Calculated properties

formula, system, functional, remark, result
Ta in place of one Cu atom 1.8 Å below the Cu(100) surface, -, RPBE on rescaled rev-vdW-DF2 geometries, the same calculation in rev-vdW-DF2 missed its lab check on pure metals, "substitutional formation energy E_form (Ta supplied by solid tantalum, Cu removed to solid copper) 1.00 eV; solute segregation energy (zero at the corresponding site 5.4 Å deep, negative where this site is more stable) -0.07 eV"
single W-for-Co substitution 3.8 Å under the mixed Co–Si termination of CoSi2(110), -, BEEF-vdW on rescaled rev-vdW-DF2 geometries, "the same calculation in rev-vdW-DF2 missed its lab check on pure metals; metastable, as the impurity lies lower away from the site", "energy to replace one cobalt atom with tungsten, using solid tungsten and ferromagnetic solid cobalt as reservoirs 2.44 eV"
Ag substituting for one Ru atom at a depth of 3.0 Å in Ru(10-10), -, BEEF-vdW on rescaled rev-vdW-DF2 geometries, the same calculation in rev-vdW-DF2 missed its lab check on pure metals, "substitutional formation energy E_form (Ag supplied by solid silver, Ru removed to solid ruthenium) 1.97 eV; solute segregation energy (zero at the corresponding site 4.6 Å deep, negative where this site is more stable) 0.15 eV"
"Ge-substituted IrSi(011) (Si-terminated, one Si → Ge, site depth 2.7 Å)", lattice parameters b < a < c, r2SCAN+rVV10 on rescaled rev-vdW-DF2 geometries, the same calculation in rev-vdW-DF2 missed its lab check on pure metals, "substitutional formation energy E_form (Ge supplied by solid germanium, Si removed to solid silicon) 0.86 eV; solute segregation energy (zero at the corresponding site 4.5 Å deep, negative where this site is more stable) 0.01 eV"
"Ru_Si in δ-Ni2Si(100) (Ni termination, depth 3.1 Å)", lattice parameters b < a < c, RPBE on rescaled rev-vdW-DF2 geometries, "the same calculation in rev-vdW-DF2 missed its lab check on pure metals; the clean slab may be magnetic; a whole plane shifted sideways, so it may depend on the slab's size", "substitutional formation energy E_form (Ru supplied by solid ruthenium, Si removed to solid silicon) 2.86 eV"
N_Mo in the outermost atomic layer of Mo(100), N displaced from the lattice site after relaxation, BEEF-vdW on rescaled rev-vdW-DF2 geometries, "the same calculation in rev-vdW-DF2 missed its lab check on pure metals; metastable, as the impurity lies lower away from the site", "N-on-Mo defect formation energy E_f (chemical potentials: gas-phase NH3 − 3/2 H2 for N, elemental solid for Mo) -0.27 eV; solute segregation energy (zero at the corresponding site 4.6 Å deep, negative where this site is more stable) -2.92 eV"
single Zn-for-Co substitution 3.0 Å under the mixed Co–Si termination of CoSi(100), -, BEEF-vdW on rescaled rev-vdW-DF2 geometries, the same calculation in rev-vdW-DF2 missed its lab check on pure metals; the clean slab may be magnetic, "energy to replace one cobalt atom with zinc, using solid zinc and ferromagnetic solid cobalt as reservoirs 1.81 eV"
Ga_Ir in the outermost atomic layer of Ir(111), -, RPBE on rescaled rev-vdW-DF2 geometries, the same calculation in rev-vdW-DF2 missed its lab check on pure metals, "Ga-on-Ir defect formation energy E_f (chemical potentials: gas-phase GaH3 − 3/2 H2 for Ga, elemental solid for Ir) -2.32 eV; solute segregation energy (zero at the corresponding site 4.4 Å deep, negative where this site is more stable) -1.01 eV"